Q: What does r²SCAN+rVV10 give for amorphous BAlSiON (18.2 at.% B, 12.3 at.% Al, 11.8 at.% Si, 34.6 at.% O and 23.1 at.% N) (remark: a learned potential made the glass)?
A: The density is 2.476 g/cm³, the Young's modulus is 110 GPa, the mean coordination of the cations is 3.57, the mean bond length is 1.633 Å and the formation energy is -2.05 eV/atom.